Simulation summary

At the DFT-PBEsol level, ordered Hf0.5Zr0.5O2 (010) in P21/m, #11 (5.4 Å film) shows a surface energy of 1.8 J/m². According to DFT-PBEsol, In3P2As (11-20) in P3m1, #156 (4.2 Å film) has a surface energy of 0.5 J/m². Experimentally, Ta (Im-3m) has a mean surface energy of 2.5 J/m² (solid at melting point). According to DFT (LDA), bcc tantalum metal (110) (16.3 Å film) (remark: doubtful: it includes the strain energy of another functional's geometry) has a surface energy of 2.7 J/m². According to DFT-PBE, the (10-10) surface of hexagonal LaCl3 in P63/m (13.2 Å film) has a surface energy of 0.1 J/m².